With r2SCAN+D4, we obtain for the (001) surface of ScOBr [Pmmn] an E_surf of 0.1 J m⁻².
With r2SCAN+rVV10, we obtain for ScAlP2 [P3m1] a ρ_calc of 2.84 g/cm³, an energy relative to competing phases of 74 meV/atom, an E_coh of 4.91 eV per atom and a density of states at the Fermi level of 0.14 per eV per atom.